Simulation summary

monoclinic zirconium(IV) oxide (space group P21/c, no. 14), (La_Zr + V_O) complex, charge -2, spin 1/2, on the O site with 3 Zr at a mean 2.09 Å, about C1 symmetry, nucleus: Zr with 6 O at 2.16 to 2.46 Å, with the most spin by DD-PBE0 on HSE06 geometries (remark: hardly checked against measurements for such a metal; the orbital term is left out, and may be large; the isotropic part lacks core polarization) -> ⁹¹Zr anisotropic hyperfine coupling constant b (A∥ = a + 2b) 12.6 MHz